We ran r2SCAN meta-GGA on CsInBr2 in C2/c and found that its calculated smallest direct gap is 2.568 eV.

We ran r2SCAN+D3(BJ) on CaPdCuZn(11-20) in R3m (6.4 Å thick) and found that its surface energy is 1.33 J/m².